In-Ga-O in the amorphous phase (In:Ga at. ratio 3:1), In atom (bonded to 5 O; to 6 O without the defect; 2.75 Å from the defect) at an O vacancy (charge +2; the missing O was bonded to 4 In; nearest metals In at 2.2 Å, In at 2.4 Å, In at 2.7 Å, In at 2.7 Å and In at 3.3 Å) by r²SCAN (remark: not checked against measurements; a learned potential made the glass; includes a lasting rearrangement of the glass; without the cell's charged background, about 0.2 eV higher per unit of positive charge; with the core hole its sign may differ) → In 1s BE shift (initial state only) vs. mean In BE of the defect-free film 0.21 eV, In 1s binding energy shift without final-state effects, relative to the same atom in the absence of the defect -0.20 eV
In-Zn-O in the amorphous phase (In:Zn at. ratio 2:1), In atom (bonded to 5 O; 3.48 Å from the defect) at an O vacancy holding one H (charge -1; as H on metal; the missing O was bonded to 3 In; nearest metals In at 1.8 Å, In at 2.1 Å, In at 2.7 Å, In at 3.5 Å and In at 3.6 Å) by r²SCAN (remark: not checked against measurements; a learned potential made the glass; it may ionize in a larger cell; metals trap two of the electrons, and in HSE06 such forms are almost never as stable as charge +1; without the cell's charged background, about 0.2 eV higher per unit of positive charge; with the core hole its sign may differ) → In 1s BE shift (initial state only) vs. mean In BE of the defect-free film -0.11 eV, In 1s binding energy shift without final-state effects, relative to the same atom in the absence of the defect 0.00 eV
In-Ga-O in the amorphous phase (In:Ga at. ratio 2:1), In atom (bonded to 5 O; to 6 O without the defect; 2.11 Å from the defect) at an O vacancy (charge 0; the missing O was bonded to 2 In and 2 Ga; nearest metals In at 1.7 Å, Ga at 1.7 Å, In at 2.1 Å, Ga at 2.9 Å and Ga at 3.6 Å) by r²SCAN (remark: not checked against measurements; a learned potential made the glass; includes a lasting rearrangement of the glass; with the core hole its sign may differ) → In 1s BE shift (initial state only) vs. mean In BE of the defect-free film 0.10 eV, In 1s binding energy shift without final-state effects, relative to the same atom in the absence of the defect 0.50 eV
In-Zn-O in the amorphous phase (In:Zn at. ratio 1:2), In atom (bonded to 6 O; 3.89 Å from the defect) at an O vacancy (charge 0; the missing O was bonded to 2 In and 2 Zn; nearest metals In at 1.7 Å, Zn at 2.1 Å, Zn at 2.4 Å, In at 2.6 Å and Zn at 3.2 Å) by r²SCAN (remark: not checked against measurements; a learned potential made the glass; it may ionize in a larger cell; with the core hole its sign may differ) → In 1s BE shift (initial state only) vs. mean In BE of the defect-free film 0.07 eV, In 1s binding energy shift without final-state effects, relative to the same atom in the absence of the defect 0.09 eV